At the LAK on r²SCAN geometries level, an O atom (bonded to 1 In and 2 Ga; 3.58 Å from the defect) at interstitial H (charge -1; as H on metal; nearest metals Ga at 1.7 Å, Zn at 1.9 Å, Ga at 2.4 Å, Ga at 2.6 Å and Ga at 3.2 Å) in a-InGaZnO<sub>4</sub> (cooling rate 3 K/ps) (remark: such values missed their lab check; a learned potential made the glass; usually not the lowest form at this charge) shows a quadrupole coupling C_Q of ¹⁷O of 5.57 MHz. According to r2SCAN meta-GGA, a Sn–O defect pair (Sn<sub>Hf</sub>–O<sub>i</sub>) in monoclinic HfO<sub>2</sub> [P2<sub>1</sub>/c] (charge state +2) has a Bader charge of O (one atom 2.9 Å from the defect's centre) of -0.72 e, a Bader charge of O (mean over 2 atoms 3.0 Å from the defect's centre) of -1.34 e, a Bader charge of Hf (one atom 3.0 Å from the defect's centre) of 2.67 e, a Bader charge of O (one atom 3.1 Å from the defect's centre) of -1.34 e, a Bader charge of O (one atom 3.2 Å from the defect's centre) of -1.34 e and a Bader charge of O (one atom 3.3 Å from the defect's centre) of -1.27 e. At the RPBE//rev-vdW-DF2 level, Ir(CH<sub>3</sub>CH(CH<sub>2</sub>)CH<sub>3</sub>)(CO)<sub>3</sub> on Al/Ir-terminated IrAl(110) (remark: the same calculation in rev-vdW-DF2 missed its lab check) shows a formation energy (against Ir(s), CH4(g), H2O(g) and H2(g)) of 8.29 eV. According to r²SCAN+rVV10//rev-vdW-DF2, the decomposition of adsorbed cyclo[CH<sub>2</sub>CH<sub>2</sub>CH<sub>2</sub>CH<sub>2</sub>CH<sub>2</sub>CH<sub>2</sub>CH<sub>2</sub>CH<sub>2</sub>] to adsorbed cyclo[CH<sub>2</sub>CH<sub>2</sub>CH<sub>2</sub>CH<sub>2</sub>CH<sub>2</sub>CH<sub>2</sub>CH<sub>2</sub>CH] and adsorbed H on Si-terminated PtSi(011) (cell axes b < a < c) (remark: not checked against measurements) has a reaction energy (each species adsorbed separately) of -1.29 eV. At the ωB97M(2)//PBE0-D3(BJ) level, the gas-phase reaction Rh(acac)(chd) + H2 → RhH(chd) + Hacac (acac: acetylacetonato, chd: 1,3-cyclohexadiene) (remark: not checked against measurements) shows a reaction enthalpy at 298 K of 190.7 kJ/mol. According to r²SCAN + harmonic transition-state theory, a C dangling bond (backed by three Si) near the interface of SiO2 on the polar faces of 4H-SiC (model 3) (0.8 Å into the 4H-SiC from interface 2, the C face, (000-1), of 4H-SiC against SiO2, total charge 0, reaction: C• + H2 → C-H + H) (remark: one path at one site in one model; only H's modes are counted; no tunnelling; the same calculation in HSE06 missed its lab check) has a kinetic isotope effect on the forward rate, hydrogen over deuterium (at 125 °C) of 4.1, a kinetic isotope effect on the forward rate, hydrogen over deuterium (at 400 °C) of 2.8, a kinetic isotope effect on the reverse rate, hydrogen over deuterium (at 125 °C) of 2.5 and a kinetic isotope effect on the reverse rate, hydrogen over deuterium (at 400 °C) of 2.0. According to HSE06 hybrid DFT, substitutional Al on the In site in freestanding InSe monolayer (remark: not checked against measurements) has a formation energy when neutral (from fcc Al and solid In) of -0.44 eV. At the LC-ωPBE-D3(BJ)/SMD//B3LYP-D4 level, water-induced Si–H bond rupture in Si(GeH<sub>3</sub>)<sub>2</sub>(SiH<sub>3</sub>)–H, a cluster model for SiGe, in aqueous solution (extra explicit H2O: 3, medium: pure water, mechanism: associative) (remark: this method missed its lab check) shows a Gibbs energy of the reactant complex relative to the separated reactants (25 °C) of 18.5 kJ/mol, a Gibbs energy of the intermediate relative to the separated reactants (adduct, 25 °C) of 125.0 kJ/mol, a Gibbs energy of the second transition state relative to the separated reactants (Si-H breaks and 2 H transfers, 25 °C) of 143.8 kJ/mol and a Gibbs energy of the product complex relative to the separated reactants (25 °C) of -20.7 kJ/mol.